First-principles data

Formula & Symmetry & Functional & Result \\
\hline
Cs2U2W2O13 & P-1 & r²SCAN & average partial charge on cesium by Bader partitioning 0.93 e; average partial charge on uranium by Bader partitioning 3.07 e; average partial charge on tungsten by Bader partitioning 3.03 e; average partial charge on oxygen by Bader partitioning -1.08 e \\
hexagonal Pd6SrSi4 & P-6m2 & r²SCAN & average partial charge on strontium by Bader partitioning 1.38 e; average partial charge on palladium by Bader partitioning -0.52 e; average partial charge on silicon by Bader partitioning 0.43 e \\
tetragonal zirconium silicon telluride (ZrSiTe) & P4/nmm & r2SCAN+rVV10 & average partial charge on zirconium by Bader partitioning 1.59 e; average partial charge on silicon by Bader partitioning -0.66 e; average partial charge on tellurium by Bader partitioning -0.93 e \\
orthorhombic IrNbS4 & Pmn21 & r2SCAN+rVV10 & average partial charge on iridium by Bader partitioning 0.46 e; average partial charge on niobium by Bader partitioning 1.95 e; average partial charge on sulfur by Bader partitioning -0.60 e \\
monoclinic Pd6IrTa2 & C2/m & r²SCAN & average partial charge on tantalum by Bader partitioning 1.58 e; average partial charge on iridium by Bader partitioning -0.81 e; average partial charge on palladium by Bader partitioning -0.39 e \\
monoclinic Sn2MgSrCl8 & P2/m & r2SCAN+rVV10 & average partial charge on strontium by Bader partitioning 1.64 e; average partial charge on magnesium by Bader partitioning 1.75 e; average partial charge on tin by Bader partitioning 1.37 e; average partial charge on chlorine by Bader partitioning -0.77 e \\
La2PtSi3 & Fmmm & r²SCAN & average partial charge on lanthanum by Bader partitioning 1.55 e; average partial charge on platinum by Bader partitioning -1.79 e; average partial charge on silicon by Bader partitioning -0.44 e \\
tetragonal Sn2PtNiLa & P4/nmm & r²SCAN & average partial charge on lanthanum by Bader partitioning 1.58 e; average partial charge on nickel by Bader partitioning -0.67 e; average partial charge on platinum by Bader partitioning -1.10 e; average partial charge on tin by Bader partitioning 0.10 e \\
monoclinic Tl4OBrF & P21/m & r2SCAN+rVV10 & average partial charge on thallium by Bader partitioning 0.67 e; average partial charge on oxygen by Bader partitioning -1.18 e; average partial charge on bromine by Bader partitioning -0.67 e; average partial charge on fluorine by Bader partitioning -0.81 e \\
rhombohedral Al5Ag12La2 & R-3m & r²SCAN & average partial charge on lanthanum by Bader partitioning 1.58 e; average partial charge on silver by Bader partitioning -0.58 e; average partial charge on aluminum by Bader partitioning 0.75 e \\
tetragonal K4AsBr & I41/amd & r2SCAN+rVV10 & average partial charge on potassium by Bader partitioning 0.74 e; average partial charge on arsenic by Bader partitioning -2.06 e; average partial charge on bromine by Bader partitioning -0.90 e \\
cubic TiCu3NaS4 & P-43m & r²SCAN & average partial charge on sodium by Bader partitioning 0.86 e; average partial charge on copper by Bader partitioning 0.49 e; average partial charge on titanium by Bader partitioning 1.68 e; average partial charge on sulfur by Bader partitioning -1.00 e \\
rhombohedral PuInNa2I6 & R3 & r2SCAN+U & average partial charge on sodium by Bader partitioning 0.87 e; average partial charge on indium by Bader partitioning 0.67 e; average partial charge on plutonium by Bader partitioning 1.81 e; average partial charge on iodine by Bader partitioning -0.70 e \\
monoclinic IrRh4Ni5 & C2/m & r²SCAN & average partial charge on nickel by Bader partitioning 0.19 e; average partial charge on rhodium by Bader partitioning -0.16 e; average partial charge on iridium by Bader partitioning -0.31 e \\
tetragonal Pd2SrGeSi & P4/nmm & r²SCAN & average partial charge on strontium by Bader partitioning 1.40 e; average partial charge on palladium by Bader partitioning -0.82 e; average partial charge on germanium by Bader partitioning -0.03 e; average partial charge on silicon by Bader partitioning 0.27 e \\
tetragonal Al7AgBa2 & P-4m2 & r²SCAN & average partial charge on barium by Bader partitioning 1.15 e; average partial charge on silver by Bader partitioning -1.11 e; average partial charge on aluminum by Bader partitioning -0.17 e \\
monoclinic FeHCl4 & P21/m & r2SCAN+U+rVV10 & average partial charge on iron by Bader partitioning 1.59 e; average partial charge on hydrogen by Bader partitioning 0.34 e; average partial charge on chlorine by Bader partitioning -0.48 e \\
monoclinic Au5Pt2Ba5 & C2/m & r²SCAN & average partial charge on barium by Bader partitioning 1.31 e; average partial charge on platinum by Bader partitioning -1.02 e; average partial charge on gold by Bader partitioning -0.90 e \\
orthorhombic Pt4NiFe & Cmmm & r²SCAN & average partial charge on iron by Bader partitioning 0.98 e; average partial charge on nickel by Bader partitioning 0.40 e; average partial charge on platinum by Bader partitioning -0.34 e \\
orthorhombic AuNi3Y4 & Pmm2 & r²SCAN & average partial charge on yttrium by Bader partitioning 1.55 e; average partial charge on nickel by Bader partitioning -1.45 e; average partial charge on gold by Bader partitioning -1.82 e \\
Mo3Ni3C & Fd-3m & r²SCAN & average partial charge on molybdenum by Bader partitioning 0.89 e; average partial charge on nickel by Bader partitioning -0.37 e; average partial charge on carbon by Bader partitioning -1.57 e \\
Sc3IrO6 & R-3 & r²SCAN & average partial charge on scandium by Bader partitioning 2.09 e; average partial charge on iridium by Bader partitioning 1.39 e; average partial charge on oxygen by Bader partitioning -1.28 e \\
cubic Al7MgLa8O24 & Pm-3m & r²SCAN & average partial charge on lanthanum by Bader partitioning 2.16 e; average partial charge on magnesium by Bader partitioning 1.75 e; average partial charge on aluminum by Bader partitioning 2.59 e; average partial charge on oxygen by Bader partitioning -1.55 e \\
Mg4Pt2GeSi & P-6m2 & r²SCAN & average partial charge on magnesium by Bader partitioning 1.57 e; average partial charge on platinum by Bader partitioning -2.94 e; average partial charge on germanium by Bader partitioning -0.31 e; average partial charge on silicon by Bader partitioning -0.11 e \\
tetragonal SRO327 (Sr3Ru2O7) & I4/mmm & r²SCAN & average partial charge on strontium by Bader partitioning 1.61 e; average partial charge on ruthenium by Bader partitioning 1.84 e; average partial charge on oxygen by Bader partitioning -1.22 e \\
Sc4Ru3Al & P4/mmm & r²SCAN & average partial charge on scandium by Bader partitioning 1.47 e; average partial charge on ruthenium by Bader partitioning -1.72 e; average partial charge on aluminum by Bader partitioning -0.70 e \\
K2AgZnCl5 & Cmc21 & r2SCAN+rVV10 & average partial charge on potassium by Bader partitioning 0.85 e; average partial charge on silver by Bader partitioning 0.58 e; average partial charge on zinc by Bader partitioning 1.18 e; average partial charge on chlorine by Bader partitioning -0.69 e \\
monoclinic Cd2MgPbF8 & P2/m & r²SCAN & average partial charge on lead by Bader partitioning 1.63 e; average partial charge on magnesium by Bader partitioning 1.80 e; average partial charge on cadmium by Bader partitioning 1.51 e; average partial charge on fluorine by Bader partitioning -0.81 e \\
cubic PuGe3 & Pm-3m & r²SCAN & average partial charge on plutonium by Bader partitioning 1.18 e; average partial charge on germanium by Bader partitioning -0.39 e \\
cubic AgPdLaCa & F-43m & r²SCAN & average partial charge on calcium by Bader partitioning 1.32 e; average partial charge on lanthanum by Bader partitioning 1.38 e; average partial charge on palladium by Bader partitioning -1.54 e; average partial charge on silver by Bader partitioning -1.16 e \\
hexagonal Al3RuLa3Ge2 & P-62m & r²SCAN & average partial charge on lanthanum by Bader partitioning 1.37 e; average partial charge on ruthenium by Bader partitioning -2.64 e; average partial charge on aluminum by Bader partitioning 0.67 e; average partial charge on germanium by Bader partitioning -1.74 e \\
tetragonal IrNiSrSi2 & I-4m2 & r²SCAN & average partial charge on strontium by Bader partitioning 1.37 e; average partial charge on nickel by Bader partitioning -0.25 e; average partial charge on iridium by Bader partitioning -1.91 e; average partial charge on silicon by Bader partitioning 0.39 e \\